First-principles data

ωB97M-V/SMD//B3LYP-D4 with no outer waters gives aqueous [Au(C2H3O2)(OH)]⁻ (linear, singlet, ligand bound by 1 carboxyl O; ligand, in any protonation state: acetate) a highest occupied molecular orbital (HOMO) energy of -9.143 eV, a LUMO energy (may be a diffuse state) of 1.060 eV, a continuum solvation energy of -255.3 kJ mol⁻¹ and an electric dipole moment with respect to the center of mass of 5.67 D. ωB97M-V/SMD//B3LYP-D4 with no outer waters predicts that [Ru(C₂H₈N₂)₂(H₂O)₂]2+ in water (octahedral, singlet, ligand bound by 4 amine N; ligand, in any protonation state: ethylenediamine) has a highest occupied molecular orbital (HOMO) energy of -7.728 eV, a LUMO energy (may be a diffuse state) of 0.592 eV, a continuum solvation energy of -779.6 kJ mol⁻¹ and an electric dipole moment with respect to the center of mass of 3.16 D. ωB97M-V/SMD//B3LYP-D4 with no outer waters gives the aqueous [Fe(C₂H₇NO)(OH)(H₂O)₂]⁺ ion (distorted trigonal bipyramidal, quintet, ligand bound by 1 alcohol OH and 1 amine N, protonated at coordinated alcohol O; ligand, in any protonation state: ethanolamine) a highest occupied molecular orbital (HOMO) energy of -8.475 eV, a LUMO energy (may be a diffuse state) of 0.586 eV, a continuum solvation energy of -319.1 kJ mol⁻¹ and an electric dipole moment with respect to the center of mass of 7.52 D. ωB97M-V/SMD//B3LYP-D4 with no outer waters gives the water-solvated [Ba(C₂H₄NO₂)(OH)(H₂O)₆] complex (distorted dodecahedral, singlet, ligand bound by 1 carboxyl O; ligand, in any protonation state: glycinate) a highest occupied molecular orbital (HOMO) energy of -9.721 eV, a LUMO energy (may be a diffuse state) of 0.374 eV, a continuum solvation energy of -210.6 kJ mol⁻¹ and a net dipole moment of 17.16 D. ωB97M-V/SMD//B3LYP-D4 with no outer waters gives [AsO₃(C₂H₄NO₂)]²⁻ dissolved in water (distorted tetrahedral, singlet, ligand bound by 1 amine N; ligand, in any protonation state: glycinate) a highest occupied molecular orbital (HOMO) energy of -9.647 eV, a LUMO energy (may be a diffuse state) of 0.918 eV, a continuum solvation energy of -909.4 kJ mol⁻¹ and an electric dipole moment with respect to the center of mass of 9.79 D. ωB97M-V/SMD//B3LYP-D4 with no outer waters gives the water-solvated [Mo(C₆H₅O₇)(H₂O)₃] complex (octahedral, quartet, ligand bound by 1 alcohol O and 2 carboxyl O, protonated at carboxyl O; ligand, in any protonation state: citrate) a highest occupied molecular orbital (HOMO) energy of -8.139 eV, a LUMO energy (may be a diffuse state) of 0.520 eV, a continuum solvation energy of -349.6 kJ mol⁻¹ and a net dipole moment of 28.21 D. ωB97M-V/SMD//B3LYP-D4 with no outer waters predicts that aqueous [Zn(C2H8N2)3]²⁺ (octahedral, singlet, ligand bound by 6 amine N; ligand, in any protonation state: ethylenediamine) has a highest occupied molecular orbital (HOMO) energy of -9.403 eV, a LUMO energy (may be a diffuse state) of 0.669 eV, a continuum solvation energy of -728.4 kJ mol⁻¹ and an electric dipole moment with respect to the center of mass of 0.01 D. ωB97M-V/SMD//B3LYP-D4 with no outer waters gives aqueous [Mn(C3H2O4)(OH)(H2O)3]⁻ (trigonal bipyramidal, sextet, ligand bound by 1 carboxyl O; ligand, in any protonation state: malonate) a highest occupied molecular orbital (HOMO) energy of -8.732 eV, a LUMO energy (may be a diffuse state) of 0.652 eV, a continuum solvation energy of -384.5 kJ mol⁻¹ and an electric dipole moment with respect to the center of mass of 20.57 D. ωB97M-V/SMD//B3LYP-D4 with no outer waters gives [In(C₂HO₄)(H₂O)₅]2+ in water (octahedral, singlet, ligand bound by 1 carboxyl O, protonated at carboxyl O; ligand, in any protonation state: oxalate) a highest occupied molecular orbital (HOMO) energy of -10.851 eV, a LUMO energy (may be a diffuse state) of -0.103 eV, a continuum solvation energy of -1121.2 kJ mol⁻¹ and an electric dipole moment with respect to the center of mass of 29.12 D. ωB97M-V/SMD//B3LYP-D4 with no outer waters predicts that [TiO(C₆H₄NO₂)(OH)₃]²⁻ dissolved in water (distorted octahedral, singlet, ligand bound by 1 carboxyl O and 1 ring N; ligand, in any protonation state: picolinate) has a highest occupied molecular orbital (HOMO) energy of -9.644 eV, a LUMO energy (may be a diffuse state) of 0.566 eV, a continuum solvation energy of -893.7 kJ mol⁻¹ and an electric dipole moment with respect to the center of mass of 17.97 D. ωB97M-V/SMD//B3LYP-D4 with no outer waters predicts that [AsO₃(H₃SiO₄)]²⁻ dissolved in water (tetrahedral, singlet, ligand bound by 1 O, protonated at O ×3; ligand, in any protonation state: silicate) has a highest occupied molecular orbital (HOMO) energy of -9.606 eV, a LUMO energy (may be a diffuse state) of 0.735 eV, a continuum solvation energy of -880.3 kJ mol⁻¹ and an electric dipole moment with respect to the center of mass of 8.68 D. ωB97M-V/SMD//B3LYP-D4 with no outer waters gives [Ga(C₆H₅N₃)₂(H₂O)₄]3+ in water (octahedral, singlet, ligand bound by 2 ring N, protonated at ring N ×2; ligand, in any protonation state: benzotriazole) a highest occupied molecular orbital (HOMO) energy of -9.553 eV, a LUMO energy (may be a diffuse state) of -0.173 eV, a continuum solvation energy of -1575.7 kJ mol⁻¹ and an electric dipole moment with respect to the center of mass of 18.60 D. ωB97M-V/SMD//B3LYP-D4 with no outer waters predicts that aqueous [VOF(OH)2(H2O)]⁻ (distorted trigonal bipyramidal, doublet) has a highest occupied molecular orbital (HOMO) energy of -9.000 eV, a LUMO energy (may be a diffuse state) of 0.812 eV, a continuum solvation energy of -319.5 kJ mol⁻¹ and an electric dipole moment with respect to the center of mass of 6.68 D.